Simulation summary

reduced-density amorphous InGaZnO4 (ρ = 5.53 g cm⁻³), O atom (bonded to 4 In; 3.01 Å from the defect) at interstitial H (charge +1; as a hydroxyl; nearest metals Zn at 2.5 Å, In at 2.6 Å, In at 2.6 Å, In at 2.7 Å and Ga at 2.9 Å) by r²SCAN (remark: not checked against measurements; a learned potential made the glass; without the cell's charged background, about 0.2 eV higher per unit of positive charge; with the core hole its sign may differ) -> O 1s binding energy shift without final-state effects, relative to the O average in the defect-free film 0.17 eV, initial-state ΔBE(O 1s) vs. the same atom without the defect 0.32 eV